rev-vdW-DF2 run on 2×2×2 charge-density-wave titanium diselenide, 2D sheet, layer number N = 1 finished: IP = 5.58 eV
MEAM (force field) run on tetragonal Co5Pt4 (space group No. 139) finished: compression modulus = 231 GPa